Computed values

Formula; System; Theory; Remark; Result
aminated monoclinic HfO2(001), with 3.8 bridging NH2 and 3.8 bridging OH per nm²; reaction Mo(CO)6 → MoC6O6* (in which its C bonds to the surface's O), 1.06 nm² cell; r2SCAN+rVV10; the slab has a lower form; length of the new C-O bond in the product 1.41 Å
amorphous SiO2 with 4.1 OH per nm²; "reaction O-H* + Ru(EtCp)(NC4H4) → O-Ru(EtCp)* + pyrrole (Ru(EtCp)(NC4H4) = (ethylcyclopentadienyl)(pyrrolyl)ruthenium) at a full inhibitor layer of (dimethylamino)trimethylsilane (bound by SiMe3(NMe2) + H* → SiC3H9* + C2H7N; 2.8 per nm²), 1.45 nm² cell"; HSE06-D3(BJ)//r2SCAN+rVV10; "not checked against measurements; one patch of a glass that a learned potential made; the slab has a lower form"; "transition-state energy (relative to the separated reactants) 0.22 eV; activation barrier (from the adsorbed state) 0.90 eV; shift of the transition-state energy by the inhibitor (inhibited less uninhibited surface, each at its best site) 0.62 eV; reaction energy (from the separated reactants to the separated products) 1.20 eV"
bare W(110) slab; "reaction MoF6 → MoF5* + F* at a full inhibitor layer of ethanol (bound by EtOH → C2H5O* + ½ H2; 6.7 per nm²), 1.48 nm² cell, gas at 10 Pa"; transition-state theory on r2SCAN+rVV10; "not checked against measurements; from a constrained structure, not a true saddle; the adsorbed precursor is ionized, so this holds only at about one per cell; the rate leaves out the wait in a deeper state, so may be far too fast; the top may be a constrained point on the way into the layer; with estimated vibrations"; "log10 of the net rate per site in s⁻¹, ignoring competing reactions (250 °C) 4.2; log10 of the net rate per site in s⁻¹, ignoring competing reactions (400 °C) 4.1; log10 of the net rate per site in s⁻¹, ignoring competing reactions (550 °C) 4.1"
bare Ru(0001) slab; "reaction Ru(tmm)(CO)3 → Ru(tmm)(CO)2* + CO* (Ru(tmm)(CO)3 = tricarbonyl(trimethylenemethane)ruthenium) at a full inhibitor layer of 1,2-ethanedithiol (bound by ethanedithiol → C2H5S2* + ½ H2; 3.2 per nm²), 1.57 nm² cell, gas at 10 Pa"; transition-state theory on rev-vdW-DF2//r2SCAN+rVV10; "not checked against measurements; from a constrained structure, not a true saddle; the inhibitors move aside, over an unknown barrier; the top may be a constrained point on the way into the layer; with estimated vibrations"; "Arrhenius activation energy of the reaction from the adsorbed state (250 °C) 0.24 eV; log10 of the rate constant of the reaction from the adsorbed state in s⁻¹ (250 °C) 10.5; log10 of the reverse rate constant in s⁻¹ (250 °C) 3.3; log10 of the forward rate per site in s⁻¹, ignoring the reverse reaction (250 °C) -0.6"
bare Cu(111); "reaction Ru(EtCp)2 → C14H17Ru* + H* (by C-H scission; Ru(EtCp)2 = bis(ethylcyclopentadienyl)ruthenium) at a full inhibitor layer of 1,2,4-triazole (bound by triazole → C2H2N3* + ½ H2; 5.4 per nm²), less one molecule per cell,, 1.48 nm² cell, gas at 10 Pa"; transition-state theory on rev-vdW-DF2//r2SCAN+rVV10; "not checked against measurements; an unconfirmed saddle; assumes that the H is carried off; the inhibitors move aside, over an unknown barrier; with estimated vibrations"; "log10 of the net rate per site in s⁻¹, ignoring competing reactions (150 °C) -18.6; log10 of the net rate per site in s⁻¹, ignoring competing reactions (250 °C) -15.2; log10 of the net rate per site in s⁻¹, ignoring competing reactions (350 °C) -12.8"
TiN(100) (clean surface); "reaction [C4H9S]* + ZnEt2 → Et* + [C4H9S]ZnEt (ZnEt2 = diethylzinc) at a full inhibitor layer of butanethiol (bound by BuSH → C4H9S* + ½ H2; 5.6 per nm²), 1.78 nm² cell, gas at 10 Pa"; transition-state theory on r2SCAN+rVV10; "not checked against measurements; from a constrained structure, not a true saddle; the products lie above the transition state; the reference layer relaxed to a lower form; the top may be a constrained point on the way into the layer; with estimated vibrations"; log10 of the reaction probability per collision (250 °C) -19.4
Cl/Si(100)-(2×1) at one Cl per dimer atom; reaction Cl* + Si3H8 → SiH3* + SiH2(SiH3)Cl, 1.18 nm² cell; rev-vdW-DF2//r2SCAN+rVV10; "r2SCAN+rVV10 missed its lab check on barriers; a higher saddle may lie on the way; a lower path may exist; other bonds change too; the saddle covers only part of the step"; "activation barrier (from the adsorbed state) 1.56 eV; transition-state energy (relative to the separated reactants) 1.25 eV"
(2×1)-O/Mo(110) with 1/2 ML of O at 3-fold sites; "reaction Hf(NMe2)4 → C8H23HfN4* + H* (by C-H scission, on the surface's metal atoms; Hf(NMe2)4 = tetrakis(dimethylamido)hafnium) at a full inhibitor layer of aniline (bound by aniline → C6H6N* + ½ H2; 3.9 per nm²), 1.82 nm² cell, gas at 10 Pa"; transition-state theory on r2SCAN+rVV10; "not checked against measurements; a product has no bond to the surface, and might desorb; the inhibitors move aside, over an unknown barrier; with estimated vibrations"; log10 of the reverse rate constant in s⁻¹ (250 °C) 8.5